First-principles data

Ga$_3$Cd$_5$ (space group Pmmm, #47), under biaxial strain of +3% in the (010) plane; PBEsol (remark: doubtful); strain energy per atom 8.392 meV/atom
NiPtGeSi (space group Pmc2$_1$, #26), applied [001]–[100] shear of +0.75%; MACE-MPA-0 (machine-learned potential); strain energy per atom 0.197 meV/atom; shear stress τ 0.584 GPa